transition-state theory on r2SCAN+rVV10 run on Si(100)-(2×1):H with one H on each dimer atom, etch step H2O2(g) → H2O (near the surface, with no covalent bond to it) + O (on its neighbour Si and the site's own Si), with the surface's Si-Si (the named bond) parted (the first reaction of H2O2 near the Si-Si back bond of (*Si)2(*SiH)SiF), 1.18 nm² cell (remark: this method missed its lab check on barriers; another bond may react more easily) finished: log10 r (r in s⁻¹ per free site) from the gas phase at 1 Torr, 25 °C = -1.7, log10 r (r in s⁻¹ per free site) from the gas phase at 1 Torr, 250 °C = -0.2, log10 r (r in s⁻¹ per free site) from the gas phase at 1 Torr, 600 °C = 0.8, log10 of the unimolecular rate constant in s⁻¹ at 25 °C, adsorbed state to transition state = 2.7, log10 of the unimolecular rate constant in s⁻¹ at 250 °C, adsorbed state to transition state = 6.7, log10 of the unimolecular rate constant in s⁻¹ at 600 °C, adsorbed state to transition state = 8.9